Hf3ZrC3O (space group Pmmm)
functional: LDA
DOS near EF (about ±0.2 eV): 0.200 states/eV per atom

ZrOTe (space group I-4m2)
functional: GGA-PBEsol
DOS near EF (about ±0.2 eV): 0.192 states/eV per atom

NaGaSSe, two-dimensional (2D) nanosheet, in the unit cell of InGaSSe
functional: GGA-PBEsol
DOS near EF (about ±0.2 eV): 1.376 states/eV per atom

W2MoTaN4 (space group P3m1), [1-100] axis strained uniaxially by -2.4%
functional: GGA-PBE
DOS near EF (about ±0.2 eV): 0.311 states/eV per atom
energy difference ΔE with respect to the unstrained lattice: 10.06 meV per atom
uniaxial stress σ (positive in tension): -13.49 GPa

B2 TiRh (space group Pm-3m)
functional: LDA
DOS near EF (about ±0.2 eV): 1.352 states/eV per atom
mean carrier speed at the Fermi energy: 3.575 10⁵ m/s

AuAlSe2 (space group P3m1)
functional: LAK
DOS near EF (about ±0.2 eV): 0.151 states/eV per atom
mean carrier speed at the Fermi energy: 2.693 10⁵ m/s

SnVS3Se (space group P3m1), at 6 GPa
functional: vdW-DF-cx
DOS near EF (about ±0.2 eV): 0.479 states/eV per atom
spin polarisation near the Fermi level: -38.02 %
highest spin magnetic moment among all atomic sites: 0.389 Bohr magnetons

RuCoPtAg (space group Pmmm), external pressure of 3 GPa
functional: GGA-PBEsol
DOS near EF (about ±0.2 eV): 1.503 states/eV per atom
mean carrier speed at the Fermi energy: 2.580 10⁵ m/s
spin polarisation near the Fermi level: -23.43 %
highest spin magnetic moment among all atomic sites: 1.650 Bohr magnetons

CoRhAs (space group P-62m)
functional: LDA
DOS near EF (about ±0.2 eV): 1.258 states/eV per atom
spin polarisation near the Fermi level: -83.48 %
highest spin magnetic moment among all atomic sites: 0.995 Bohr magnetons

NbZr3N4 (space group Cmmm), +2.25% shear strain between [001] and [100]
functional: GGA-PBE
DOS near EF (about ±0.2 eV): 0.395 states/eV per atom
energy difference ΔE with respect to the unstrained lattice: 4.172 meV per atom
τ: 5.022 GPa

SrCaRu2O6 (space group Imm2), +0.75% uniaxial strain along [100]
functional: GGA-PBEsol
DOS near EF (about ±0.2 eV): 0.540 states/eV per atom
spin polarisation near the Fermi level: -22.53 %
highest spin magnetic moment among all atomic sites: 0.955 Bohr magnetons
energy difference ΔE with respect to the unstrained lattice: 0.361 meV per atom
uniaxial stress σ (positive in tension): 1.403 GPa

ZrSeTe, two-dimensional (2D) nanosheet, uniaxial strain of -1% in the sheet plane, transverse to the shortest primitive vector
functional: r²SCAN
DOS near EF (about ±0.2 eV): 0.220 states/eV per atom